DFT results

- pyrochlore Lu2V2O7 (Fd-3m): r2SCAN meta-GGA (remark: without LO-TO splitting) ω_max(Γ) 730 1/cm